Simulation summary

tetragonal ThNTe in P4/nmm, No. 129 was studied in r²SCAN, where its density ρ equals 8.68 g/cm^3, its energy of cohesion equals 5.86 eV per atom and its density of states at the Fermi energy equals 0.147 per eV per atom.

Within r²SCAN, orthorhombic AgHf2N in Cmcm, No. 63 is found to have a density ρ of 12.70 g/cm^3, an energy above the convex hull of competing phases of 28 meV/atom, an energy of cohesion of 6.10 eV per atom and a density of states at the Fermi energy of 0.30 per eV per atom.

Ni2ZnGe3 in P-4m2 was studied in r²SCAN, where its density ρ equals 7.46 g/cm^3, its energy above the convex hull of competing phases equals 32 meV/atom, its energy of cohesion equals 3.90 eV per atom and its density of states at the Fermi energy equals 0.29 per eV per atom.

Within r2SCAN+rVV10, cubic BeCd3Te4 in P-43m, No. 215 is found to have a density ρ of 5.69 g/cm^3, an energy above the convex hull of competing phases of 29 meV/atom and an energy of cohesion of 2.69 eV per atom.